DFT results

Calculations on Pt migration by the interstitial mechanism in Mo2N (space group I41/amd) with optB86b-vdW on r2SCAN geometries (remark: not checked against measurements; the host's order may not be its lowest; the perfect host can distort, which makes this less sure; a lower, disordered structure isn't counted) yield a migration barrier in all three dimensions of 2.38 eV and a highest saddle-point energy along the Pt diffusion path relative to bulk Pt of 6.54 eV.

With PBEsol on r2SCAN geometries, we obtain for vacancy-mediated migration of K in tantalum monocarbide (space group Fm3̄m) (occupying the Ta lattice site, associated with a missing Ta atom) (remark: not checked against measurements; activation energies built on it missed their lab check) a migration barrier in all three dimensions of 5.54 eV and an E_saddle,max (solute hops) − E_min (solute–vacancy pair) of 3.10 eV.

Calculations on diffusion of the pair of substitutional Sn and a vacancy on Si sites along the coincidence interface of tetragonal MoSi2(110) with Ti-terminated TiN(111) (4:9 lattice match, 0.1° rotation, strains of 0.9% and 0.6% in TiN) with RPBE (remark: the same calculation in r2SCAN missed its lab check; an idealized interface) yield a migration barrier along [1̄11] of 2.47 eV, a migration energy barrier for the in-plane direction perpendicular to [1̄11] of 2.47 eV and a lowest activation energy for migration along the boundary minus that in the bulk of 1.66 eV.

Calculations on diffusion of the interstitial B along the Σ5 (310)[001] symmetric tilt grain boundary in θ-CuAl2 with PBEsol (remark: not checked against measurements; some host atoms leave their sites in the lowest form) yield a migration barrier along [001] of 0.62 eV.

Calculations on vacancy-mediated migration of Li in zirconium (space group P6₃/mmc) (occupying the Zr lattice site, associated with a missing Zr atom) with optB86b-vdW on r2SCAN geometries (remark: not checked against measurements) yield an in-plane migration barrier, (001) plane of 0.53 eV, an upper bound on the migration barrier for three-dimensional diffusion of 0.68 eV, an E_saddle,max (solute hops) − E_min (solute–vacancy pair) of 0.53 eV and an Eb(solute–vacancy), with Eb > 0 for attraction of 0.05 eV.

With RPBE, we obtain for diffusion of the pair of substitutional S and a vacancy on Si sites along the coincidence interface of C54 TiSi2(001) with Si-terminated 3C-SiC(111) (matched at 3:7 surface cells, rotated by 10.7°, SiC strained by 1.6% and 1%, with a the shortest axis and c the longest) (remark: the same calculation in r2SCAN missed its lab check; an idealized interface) a migration barrier along [110] of 2.22 eV, a migration energy barrier for the in-plane direction perpendicular to [110] of 2.22 eV, a lowest activation energy for migration along the boundary minus that in the bulk of 1.34 eV and a migration barrier in the easiest direction minus the bulk's, plus the segregation energy of -0.93 eV.

With PBEsol on r2SCAN geometries, we obtain for Al vacancy migration in rhodium aluminide (space group Pm3̄m) (native-atom diffusion, not impurity diffusion) (remark: not checked against measurements; activation energies built on it missed their lab check) a migration barrier in all three dimensions of 2.11 eV.

With PBEsol on r2SCAN geometries, we obtain for Bi migration by the vacancy mechanism in MoC (space group P-6m2) (on C's site, paired with a vacancy of C) (remark: not checked against measurements; activation energies built on it missed their lab check) an in-plane migration barrier, (001) plane of 3.66 eV, an upper bound on the migration barrier for three-dimensional diffusion of 4.85 eV and an E_saddle,max (solute hops) − E_min (solute–vacancy pair) of 3.66 eV.